HSE06 ΔSCF on r²SCAN+rVV10 geometries run on fluorinated wurtzite ZnO(10-10), with 11.9 F per nm², surface Zn atom (bonded to 2 O and 2 F; 1.2 Å below the surface's top heavy atom; one of 4 alike) (remark: its lab check passed, but had no case like this; the surface is metastable, as it has a lower form) finished: EB(Zn 2p3/2) − EB(substrate Zn 2p3/2) = 0.27 eV
r²SCAN ΔSCF on r²SCAN+rVV10 geometries run on bare amorphous InGaZnO4, surface Zn atom (bonded to 3 O; 1.4 Å below the adsorbate-free surface's top heavy atom) beside reacted H2O (split into OH (on Ga and In) and H (on O)), coverage 0.86 per nm² (remark: its lab check passed, but had no case like this; one small patch, and a learned potential made the glass; other products may be lower) finished: EB(Zn 2p3/2) − EB(substrate Zn 2p3/2) = 1.05 eV, Zn 2p3/2 CLS in the initial-state approximation, relative to the substrate peak = 0.95 eV, final-state relaxation term in BE(Zn 2p3/2) − BE(substrate Zn 2p3/2) = 0.10 eV